Simulation summary

Task: estimate the r2SCAN+rVV10 result for an antipolar o-Hf<sub>0.5</sub>Zr<sub>0.5</sub>O<sub>2</sub> (211) film (Pbca, freestanding, 5 cation layers thick) (indices based on a 10.0 × 5.2 × 5.1 Å unit cell, layered Hf/Zr ordering, 3 adsorbed HF per face, 90 Å² surface cell) (remark: not checked against measurements; sensitive to the arrangement of H).
Answer: mean bond length of F bound to 1 cation (at the face with the higher vacuum level) 1.99 Å, mean Bader charge of F bound to 1 cation (at the face with the higher vacuum level) -0.74 e, average bond length of 3-fold coordinated O at the surface with the higher vacuum level 2.14 Å, ⟨q<sub>Bader</sub>⟩ of O bound to 3 cations at the higher-E<sub>vac</sub> surface -1.32 e, average bond length of 4-fold coordinated O at the surface with the higher vacuum level 2.17 Å and ⟨q<sub>Bader</sub>⟩ of O bound to 4 cations at the higher-E<sub>vac</sub> surface -1.34 e

Q: What does r2SCAN+rVV10 give for a free-standing (001) film of 6 cation layers cut from antipolar orthorhombic (Pbca) ZrO2 (indexed on a 10.1 × 5.3 × 5.1 Å cell, with 2 HF taken up on each face per 53 Å² cell) (remark: not checked against measurements)?
A: The mean F–cation distance for F atoms bonded to 1 cation at the surface is 1.97 Å, the mean QTAIM charge of surface fluorine bonded to 1 cation is -0.75 e, the average surface M–O_2c bond length is 1.99 Å, the ⟨q<sub>Bader</sub>⟩ of surface O_2c is -1.28 e, the average surface M–O_3c bond length is 2.10 Å and the ⟨q<sub>Bader</sub>⟩ of surface O_3c is -1.31 e.